Simulation summary

[MACE-MPA-0 (machine-learned potential)] La2PbO4 (space group #227): polycrystalline longitudinal elastic wave velocity v_l = 3.806 km s⁻¹, v_t (polycrystal) = 1.651 km s⁻¹, elastic Debye temperature θ_D = 204.8 K
[r²SCAN] B20 CoSi (space group #198): polycrystalline longitudinal elastic wave velocity v_l = 7.842 km s⁻¹, v_t (polycrystal) = 4.392 km s⁻¹, elastic Debye temperature θ_D = 664.1 K [experiment: Debye temperature = 510 K (calorimetric)]
[GGA-PBEsol] BAl3P2As2 (space group #35): polycrystalline longitudinal elastic wave velocity v_l = 7.011 km s⁻¹, v_t (polycrystal) = 4.006 km s⁻¹, elastic Debye temperature θ_D = 495.4 K
[SevenNet-0 (machine-learned potential)] CsCl-type HgCa (space group #221): polycrystalline longitudinal elastic wave velocity v_l = 2.769 km s⁻¹, v_t (polycrystal) = 1.390 km s⁻¹, elastic Debye temperature θ_D = 153.6 K
[PET-OMat-S (machine-learned potential)] Ga6Mo (space group #225) (remark: doubtful: the cell is unstable against strain in DFT): polycrystalline longitudinal elastic wave velocity v_l = 4.636 km s⁻¹, v_t (polycrystal) = 2.660 km s⁻¹, elastic Debye temperature θ_D = 340.8 K
[PET-OMat-S (machine-learned potential)] half-Heusler ErNiBi (space group F-43m): polycrystalline longitudinal elastic wave velocity v_l = 3.800 km s⁻¹, v_t (polycrystal) = 2.238 km s⁻¹, elastic Debye temperature θ_D = 262.3 K
[GGA-PBEsol] GaMnSc2 (space group #123): polycrystalline longitudinal elastic wave velocity v_l = 5.272 km s⁻¹, v_t (polycrystal) = 2.883 km s⁻¹, elastic Debye temperature θ_D = 372.7 K
[MACE-MPA-0 (machine-learned potential)] PbHg3Te4 (space group P-43m): polycrystalline longitudinal elastic wave velocity v_l = 2.367 km s⁻¹, v_t (polycrystal) = 0.579 km s⁻¹, elastic Debye temperature θ_D = 57.52 K
[r²SCAN] Cu3Li (space group #221): polycrystalline longitudinal elastic wave velocity v_l = 4.806 km s⁻¹, v_t (polycrystal) = 2.435 km s⁻¹, elastic Debye temperature θ_D = 359.8 K
[SevenNet-l3i5 (machine-learned potential)] HfZrNi4 (space group F-43m): polycrystalline longitudinal elastic wave velocity v_l = 4.963 km s⁻¹, v_t (polycrystal) = 2.277 km s⁻¹, elastic Debye temperature θ_D = 317.5 K
[PET-MAD-S 1.6 (machine-learned potential)] ZnIr7 (space group #225): polycrystalline longitudinal elastic wave velocity v_l = 4.801 km s⁻¹, v_t (polycrystal) = 2.733 km s⁻¹, elastic Debye temperature θ_D = 374.1 K
[SevenNet-l3i5 (machine-learned potential)] BaCa3O4 (space group Pm-3m): polycrystalline longitudinal elastic wave velocity v_l = 6.389 km s⁻¹, v_t (polycrystal) = 3.672 km s⁻¹, elastic Debye temperature θ_D = 475.4 K
[GAM] ZnCuCoTi (space group #216) (remark: doubtful): polycrystalline longitudinal elastic wave velocity v_l = 5.060 km s⁻¹, v_t (polycrystal) = 2.758 km s⁻¹, elastic Debye temperature θ_D = 386.0 K
[PET-OMat-S (machine-learned potential)] GaKCs2F6 (space group #225): polycrystalline longitudinal elastic wave velocity v_l = 3.562 km s⁻¹, v_t (polycrystal) = 1.968 km s⁻¹, elastic Debye temperature θ_D = 243.9 K
[PET-OMat-S+D3(BJ) (machine-learned potential)] ordered In0.4Ga0.4Al0.2Sb (space group #21): polycrystalline longitudinal elastic wave velocity v_l = 3.798 km s⁻¹, v_t (polycrystal) = 2.071 km s⁻¹, elastic Debye temperature θ_D = 218.3 K
[r²SCAN] NpN (space group #225) (remark: doubtful): polycrystalline longitudinal elastic wave velocity v_l = 4.216 km s⁻¹, v_t (polycrystal) = 1.909 km s⁻¹, elastic Debye temperature θ_D = 258.6 K
[PET-OMat-S (machine-learned potential)] Cu7W (space group #225), at the lattice parameters of WRh7: polycrystalline longitudinal elastic wave velocity v_l = 3.630 km s⁻¹, v_t (polycrystal) = 1.709 km s⁻¹, elastic Debye temperature θ_D = 236.3 K
[MACE-MPA-0 (machine-learned potential)] NiCo4Ti (space group #216): polycrystalline longitudinal elastic wave velocity v_l = 6.343 km s⁻¹, v_t (polycrystal) = 3.219 km s⁻¹, elastic Debye temperature θ_D = 469.3 K
[GGA-PBEsol] Ni6CrY (space group #123): polycrystalline longitudinal elastic wave velocity v_l = 5.715 km s⁻¹, v_t (polycrystal) = 3.037 km s⁻¹, elastic Debye temperature θ_D = 440.1 K
[GGA-PBEsol] SnAgSb (space group #216): polycrystalline longitudinal elastic wave velocity v_l = 3.347 km s⁻¹, v_t (polycrystal) = 1.292 km s⁻¹, elastic Debye temperature θ_D = 148.3 K
[PET-OMat-S (machine-learned potential)] Ga4Ir3Fe (space group #229): polycrystalline longitudinal elastic wave velocity v_l = 4.806 km s⁻¹, v_t (polycrystal) = 2.454 km s⁻¹, elastic Debye temperature θ_D = 341.5 K
[SevenNet-0 (machine-learned potential)] LiLuRhSb (space group F-43m), on the lattice of LiScRhSb: polycrystalline longitudinal elastic wave velocity v_l = 4.318 km s⁻¹, v_t (polycrystal) = 1.648 km s⁻¹, elastic Debye temperature θ_D = 217.3 K
[r²SCAN] CoCdO2 (space group #123): polycrystalline longitudinal elastic wave velocity v_l = 5.800 km s⁻¹, v_t (polycrystal) = 2.901 km s⁻¹, elastic Debye temperature θ_D = 427.9 K
[r²SCAN] Ni7Rh2 (space group #69): polycrystalline longitudinal elastic wave velocity v_l = 6.081 km s⁻¹, v_t (polycrystal) = 3.299 km s⁻¹, elastic Debye temperature θ_D = 486.8 K